{"compound": "Cu", "space_group": "Fm-3m, No. 225", "system": "O_i–O_i defect pair, supercell: 108 sites, separation: 4.30 Å, shared host neighbors: none, Cu neighbors of each O: 6", "method": "PBEsol on rescaled r²SCAN geometries", "remark": "not checked against measurements", "E_bind (> 0 attractive, < 0 repulsive) [eV]": 0.027}